| compound | space group | system | functional | adsorption energy of whole H2 in r2SCAN [eV] |
|---|---|---|---|---|
| Nb5Sb4 | I4/m | (110) facet | r2SCAN meta-GGA | -0.34 |
| Lu2W3O12 | Pbcn | (100) surface | r2SCAN meta-GGA | -0.17 |